DFT results

formula; symmetry; system; functional; remark; electron effective mass [m_e]
AgZnGaS3; Cm; -; r2SCAN; -; 0.19
LuSc2CuO6; P-1; -; r2SCAN; doubtful; 1.72
Zr3Mn3Ir3Si2Ge; Imm2; -; PBEsol; doubtful; 1.44
Ba2CuAg3O4; C2/m; -; r2SCAN; -; 1.09
CaZnTeO5; C2/c; -; r2SCAN; -; 0.37
NaAlI4; I-4; -; r2SCAN; -; 0.47
γ-PdCl2; P21/c; sheet, 1 layer; rVV10; -; 0.88
Cs2GeSeTe; P2_1/m; -; MGGAC; -; 0.36
Li2Ba2ZrS5; C2/m; -; r2SCAN; -; 0.58
Ba2Sc2CuAgSe6; Pm; -; r2SCAN; -; 0.53
CdAl4SbAs2PSe; Pm; -; r2SCAN; doubtful: two programs disagree under PBEsol; 0.36
Cs2PdH2; Pnnm; -; HSE06; -; 0.86
PdTeO3; P2_1/m; -; r²SCAN+rVV10; -; 0.64
Mg2Cd3STe4; Imm2; -; PBEsol; -; 0.12
Pb8SeSTe6; P-1; -; mBJ; doubtful; 0.18
Cs3Au2I; C2/c; -; PBEsol; -; 0.85
Ba2Pd2SeS3; Pm; -; r2SCAN; -; 0.55
Mg4ZrTi3O12; P-1; -; optPBE-vdW; doubtful; 1.00
Na2Sc2Ti3SnO12; R3; -; PBEsol; -; 2.13
CsRb3Pd2H8; P-4; -; HSE06; -; 0.97
HfFe4Ge6; I-42m; -; HISS; -; 0.97
NaTaOCl4; C2/m; -; rev-vdW-DF2; -; 1.12
Sn3S5Se; Cm; -; r²SCAN+D3(BJ); doubtful; 0.42
In2Ga2Se3Te; Pm; -; r²SCAN+D3(BJ); -; 0.14